DFT results

Q: What does r2SCAN meta-GGA give for Ir5Co in P4/mmm?
A: The electronic DOS in a window of about ±0.4 eV centered on the Fermi energy is 0.951 states/eV per atom, the highest Gamma-point phonon wavenumber of the calculated cell is 246.2 1/cm and the maximum local spin moment is 1.888 μB.

Task: estimate the r2SCAN meta-GGA result for BaMgAl3 in I-4m2 (-1% uniaxial strain parallel to [100]) (remark: without LO-TO splitting).
Answer: highest optical phonon frequency at Γ 310 1/cm

Q: What does HSE06 hybrid DFT give for Ca2PdPt in Fm-3m?
A: The formation enthalpy is -0.85 eV per atom.

Q: What does HISS give for ordered BeSn0.5Ge0.5SbAs in C2?
A: The average electron effective mass is 0.19 m₀.